First-principles data

At the a mean-field microkinetic model on optB88-vdW//rev-vdW-DF2 (worse than guessing on published processes) level, the [RhCl(CO)2]2/purge/SiH3N(CH3)2/purge sequence for thermal RhSi ALD on MnP-structured RhSi(011) with Si termination (cell axes b < a < c) (doses: 10 Pa for 2 s then 100 Pa for 10 s, with 5 s purges) (remark: this model missed its lab check; growth from the precursor alone may be false; the model has no sink for the precursor's carbon, so any that stays limits growth; some by-products' volatility is assumed; saturation is unsure, as dense layers rebuild the surface; no growth of RhSi, with solid C favoured; that may be false, as this functional puts deposition too far uphill) shows a net Rh growth per cycle (100 °C) of 0.00 atoms/nm² and a net Si growth per cycle (100 °C) of 0.00 atoms/nm². At the r²SCAN+rVV10 level, dicarbonyl(cyclopentadienyl)cobalt adsorbed on amorphous SiO2 with a methylated surface, used as a model of SiOCH, having 2.8 Si-CH3 and 1.4 OH per square nanometer (supercell area of 1.45 nm²) (remark: one patch of a glass that a learned potential made; the slab may have a lower form) shows a shortest distance from the molecule's C to the surface's H of 2.50 Å and a net Bader charge of the adsorbed molecule of 0.03 e. According to rev-vdW-DF2//r²SCAN+rVV10, the reaction C3H9OSi* + H2O → C3H10OSi + OH* at a full inhibitor layer of (dimethylamino)trimethylsilane (bound by SiMe3(NMe2) + H* → SiC3H9* + C2H7N; 3.0 per nm²) on hydroxylated monoclinic ZrO2(-111), with 4.5 bridging OH per nm² (1.33 nm² cell) (remark: r2SCAN+rVV10 missed its lab check on layers' densities and losses; a higher saddle may lie on the way) has an activation barrier (from the adsorbed state) of 0.84 eV and a transition-state energy (relative to the separated reactants) of 0.15 eV. At the ωB97X-D3(BJ) level, the activated complex in the gas-phase protolytic reaction Zn(C2H5)2 + HN(CH3)2 → Zn(N(CH3)2)(C2H5) + C2H6 (singlet pathway) shows a magnitude of the imaginary frequency of 1576 cm-1, a Zn-H distance (additional bond between the two reactants) of 1.87 Å, a Zn-H Mayer bond order (additional bond between the two reactants) of 0.15 and a total Hirshfeld charge on the first reactant's atoms of 0.06 e. At the optB88-vdW//rev-vdW-DF2 level, the reaction cyclo[C(C(C)(CH2))CH(O)CC(C)CHCH]* → CH2C(C)CCHCHC(C)CCHO* on Ru(0001) (remark: the same calculation in rev-vdW-DF2 missed its lab check) shows an activation barrier from the adsorbed reactant of 0.58 eV. According to r2SCAN meta-GGA, an O vacancy near the interface of Al2O3 on Al0.25Ga0.75N(0001) (0.8 Å into the amorphous Al2O3 from interface 1, the Ga face, (0001), of Al0.25Ga0.75N against Al2O3, total charge 0, reaction: the O vacancy + H2 → 2 H on its cations) (remark: one path at one site in one model; an end point may not be fully relaxed; more than one step, with one saddle converged; not checked against measurements) has an energy of the transition state relative to the neutral site alone and H2 in the gas of 1.51 eV. According to r²SCAN+rVV10, monoclinic (P21/c) HfO2 with Gd on 12.5% of the cation sites and Ta on 12.5% of the cation sites (stress-free, one quasi-random Hf24Gd4Ta4O64 cell) (remark: not checked against measurements) has a mean optical permittivity of 4.69. According to r2SCAN meta-GGA, nonpolar orthorhombic Pbcn HfO2 co-doped with 12.5% La on the cation sublattice and 6.25% F on the anion sublattice (0 GPa, Hf28La4O60F4 quasirandom supercell, single configuration) (remark: not checked against measurements) has a shortest edge of the pseudocubic cell of 5.006 Å, a middle edge of the pseudocubic cell of 5.282 Å and a longest edge of the pseudocubic cell of 5.748 Å. At the PBEsol on rescaled r²SCAN geometries level, a free-standing [100] NW (diameter 0.43 nm) of rhodium (Fm-3m) (4 atoms per period) shows a largest atomic magnetic moment of 1.12 μB and a net sum of the atomic magnetic moments (per 4-atom cell) of 4.48 μB. At the transition-state theory on rev-vdW-DF2//r²SCAN+rVV10 level, the reaction MoCl5 → MoCl4* + Cl* at a full inhibitor layer of 1-hexyne (bound by BuCCH → C6H9* + ½ H2; 5.6 per nm²) on bare TiN(100) (1.78 nm² cell, gas at 10 Pa) (remark: not checked against measurements; from a constrained structure, not a true saddle; the adsorbed precursor is ionized, so this holds only at about one per cell; the inhibitors move aside, over an unknown barrier; the rate leaves out the wait in a deeper state, so may be far too fast; the top may be a constrained point on the way into the layer; with estimated vibrations) shows a log10 of the net rate per site in s⁻¹, ignoring competing reactions (250 °C) of -4.7, a log10 of the net rate per site in s⁻¹, ignoring competing reactions (400 °C) of -3.9 and a log10 of the net rate per site in s⁻¹, ignoring competing reactions (550 °C) of -3.3. According to rev-vdW-DF2//r²SCAN+rVV10, the reaction Ni* + 2 Cl* + 2 H2O(g) → Ni vacancy + Ni(OH)2(g) + 2 HCl(g) at a top Ni atom (originally bonded to 5 Cl) on NiCl2 (10-14) surface (cell area 1.44 nm²) (remark: r2SCAN+rVV10 missed its lab check on which materials etch) has an overall reaction energy per atom removed of 4.23 eV. According to r2SCAN meta-GGA, a free-standing (110) nanofilm (thickness 1.78 nm) of molybdenum (Im-3m) (8 atomic planes, ordered array of 7.1 F adatoms per nm² on the upper surface) (remark: this method missed its lab check on elements' work functions) has a work function (mean of the top and bottom faces) of 4.91 eV. At the RPBE + transition-state theory with r²SCAN vibrations level, a Ni_{i} center in Al3Ni2 (P-3m1) (remark: the same calculation in r2SCAN missed its lab check on diffusion in compounds) shows a log10 of the defect's own diffusion coefficient in cm²/s at 300 °C (in the basal plane) of -21.1. At the scalar-relativistic r²SCAN level, an isolated neutral O–Xe atom pair (spin-polarized (unrestricted), lowest state found) shows an expectation value of S² (1.8 Å apart) of 0.00, an expectation value of S² (2 Å apart) of 0.00, an expectation value of S² (2.2 Å apart) of 2.01, an expectation value of S² (2.4 Å apart) of 2.01, an expectation value of S² (2.6 Å apart) of 2.01 and an expectation value of S² (2.8 Å apart) of 2.01. According to r2SCAN meta-GGA, a free-standing [111] NW (diameter 1.33 nm) of AlIr (Pm-3m) (periodic Al27Ir27 cell of 54 atoms, current parallel to the wire, at 300 K) (remark: not checked against measurements; magnetic here, unlike the bulk, perhaps spuriously; functionals differ widely on its moments; its moments gain little, and may vanish with more k-points; the k-mesh may miscount a channel) has a ballistic conductance of 6.98 G₀, a ballistic conductance per cross-sectional area of 0.387 ×10¹⁵ S/m², a ratio to the bulk's ballistic conductance per area of 1.26, a ratio to the bulk's conductivity (at the same constant relaxation time) of 0.442 and a share of the ballistic conductance in the majority spin channel of 55 %. At the ωB97M-V//PBE0-D3(BJ) level, the gas-phase reaction InMe2F → InMeF + Me (remark: not checked against measurements) shows a bond dissociation enthalpy at 298 K of 265.6 kJ/mol, a Gibbs energy of reaction at 298 K and 1 bar of 220 kJ/mol, a Gibbs energy of reaction at 500 K and 1 bar of 188 kJ/mol and a Gibbs energy of reaction at 700 K and 1 bar of 155 kJ/mol. According to CCSD(T)//PBE0-D3(BJ), the gas-phase reaction Si(allyl)F3 → SiF3 + allyl (remark: not checked against measurements; the program warned about an electronic state) has a bond dissociation enthalpy at 298 K of 354.7 kJ/mol. According to CCSD(T)//ωB97X-D3(BJ), the electron-induced heterolysis P(SH)2 → P(SH)⁺ + SH⁻ in the gas phase (remark: not checked against measurements) has a thermochemical threshold energy at 0 K of 8.71 eV. According to PBEsol on HSE06 geometries, a Ni_{i} center in monoclinic hafnium oxide (charge +3, spin 1/2, about C1 symmetry, nucleus: Hf with 7 O at 2.02 to 2.23 Å and 1 Ni at 2.56 Å, 2.56 Å from the atom with the most spin) has a net spin on the atom (in its Voronoi cell) of -0.003 electrons. At the binary-encounter-Bethe (BEB) theory on Hartree-Fock orbitals with an ωB97M-V threshold level, gaseous Ge(OEt)4 (name: tetraethoxygermane) (remark: not checked against measurements) shows a peak total electron-impact ionization cross section of 29.8 Å² and an electron energy at the peak of the ionization cross section of 82 eV. According to ωB97M-V//ωB97X-D3(BJ), the gas-phase dissociation CoCp(CO)2⁺ → CoCp(CO)⁺ + CO (remark: not checked against measurements; unsure, as CCSD(T) disagrees; the double hybrid and the other functionals disagree; may be wrong, to judge by measurements; a ground state's spin is unsure) has a dissociation energy at 0 K of 1.45 eV. According to r2SCAN meta-GGA, silicon nitride (P63/m) (structure type: β-Si3N4, biaxial loading, ε_xx = ε_yy > 0, σ_zz = 0, z ⊥ (11-20)) has a volume change (at 0.8% biaxial strain) of 1.0 %, a volume change (at 2% biaxial strain) of 2.6 %, a volume change (at 4% biaxial strain) of 5.2 %, a volume change (at 6% biaxial strain) of 7.7 %, a volume change (at 8% biaxial strain) of 10.2 % and a volume change (at 10% biaxial strain) of 12.6 %. According to PBE0-D3(BJ), gaseous Si(OMe)3(hfac) (hfac: hexafluoroacetylacetonato) has a shortest Si-O distance (centre to ligand) of 1.610 Å, a longest Si-O distance (centre to ligand) of 3.250 Å, an intrinsic atomic orbital charge on the central Si of 1.83 e and a Bader charge on the central Si of 3.28 e. At the LAK on r²SCAN geometries level, an O atom (neighbours Ga at 1.81 Å (which has 3 O), Ga at 1.86 Å (4 O), Zn at 2.13 Å (4 O); 3.41 Å from the defect) at an O vacancy (charge +1; the missing O was bonded to 2 Ga and 1 Zn; nearest metals Ga at 1.8 Å, Ga at 1.8 Å, Zn at 2.1 Å, Zn at 2.9 Å and Zn at 3.6 Å) in a-InGaZnO4 (low density, 5.24 g/cc) (remark: not checked against measurements; a learned potential made the glass; the structure isn't a minimum in HSE06; this form is never the stable one in HSE06) shows an isotropic ¹⁷O hyperfine coupling of -35.8 MHz, a principal ¹⁷O hyperfine value (smallest in size) of -23.5 MHz, a principal ¹⁷O hyperfine value (middle in size) of -24.0 MHz and a principal ¹⁷O hyperfine value (largest in size) of -59.8 MHz. At the CCSD(T)//ωB97X-D3(BJ) level, the gas-phase ligand exchange MoF6 + AlH3 → MoHF5 + AlH2F (remark: not checked against measurements; its basis overbinds saddles with such heavy atoms, so the barrier is probably too low) shows a transition-state enthalpy at 298 K (relative to the separated reactants, singlet path, step 2 of 2) of -102.8 kJ/mol. According to r2SCAN meta-GGA, a P_{W} center in tungsten trioxide (P21/c) has a Bader charge of the P atom (defect charge +3) of 3.93 e, a Bader charge of the P atom (defect charge +2) of 3.89 e and a Bader charge of the P atom (defect charge -1) of 3.90 e. At the binary-encounter-Bethe (BEB) theory on Hartree-Fock orbitals with an ωB97M-V threshold level, gaseous Rh(allyl)2 (name: bis(allyl)rhodium) (remark: not checked against measurements; its ionization threshold is unsure; Hartree-Fock's electronic state may differ from DFT's) shows an electron-impact ionization rate coefficient (Maxwellian electrons, kT = 2 eV) of 8.6e-16 m³/s, an electron-impact ionization rate coefficient (Maxwellian electrons, kT = 3 eV) of 5.4e-15 m³/s, an electron-impact ionization rate coefficient (Maxwellian electrons, kT = 5 eV) of 3e-14 m³/s and an electron-impact ionization rate coefficient (Maxwellian electrons, kT = 10 eV) of 1.4e-13 m³/s. At the r²SCAN + T-matrix and Boltzmann transport level, Ru on Ga's site in zinc-blende GaAs (F-43m) (charge +1, no free-carrier scattering) (remark: this method missed its lab check on dopants that give free carriers; the defect's scattering is probably a little low) shows a lattice thermal conductivity at 300 K (1e17 defects/cm³) of 42.6 W/(m K), a lattice thermal conductivity at 300 K (1e18 defects/cm³) of 42.5 W/(m K), a lattice thermal conductivity at 300 K (1e19 defects/cm³) of 41.6 W/(m K), a lattice thermal conductivity at 300 K (1e20 defects/cm³) of 35.8 W/(m K) and a lattice thermal conductivity at 300 K (1e21 defects/cm³) of 20.4 W/(m K). At the HSE06 hybrid DFT level, Sm-doped m-HfO2 (P21/c), 6.25 cat% Sm, with 1.56% compensating O vacancies (0 GPa, Hf30Sm2O63 quasirandom supercell, single configuration) (remark: not checked against measurements; 4f levels left out) shows a calculated band gap (counting any defect levels) of 5.54 eV. According to RPBE, B solute at the CSL-matched Ir(111)‖Ti(0001) interface (solute coverage 1 atom per 1.02 nm², 16:13 coincidence cell, 13.9° rotation, Ti strained 2.7% and 2.7%) (remark: the same calculation in r2SCAN missed its lab check; an idealized interface, with no sites tried inside the Ti; the interface's composition is only metastable; the conductor would break within itself first) has a Rice-Wang change in the work of separation per solute atom (negative if embrittling) (solute on the Ir fracture surface) of 0.07 eV. At the r²SCAN+rVV10 level, Ce-doped tetragonal HfO2 (P42/nmc) with 6.25% of the cation sites substituted (coherent with the (111) plane of the polar phase at 0% biaxial strain, in its own most stable orientation, one SQS supercell (Hf30Ce2O64)) shows a volume per cation site of 33.44 Å³ and a mean in-plane stress (positive if tensile) of 0.2 GPa. At the r²SCAN with semicore states level, an O atom (bonded to 3 In and 1 Zn at 1.94 to 2.27 Å) in amorphous In-Ga-Zn oxide (In:Ga:Zn = 4:1:1) (defect-free, quenched sample 4) (remark: such values missed their lab check; a learned potential made the glass) shows a quadrupole coupling C_Q of ¹⁷O of 2.24 MHz.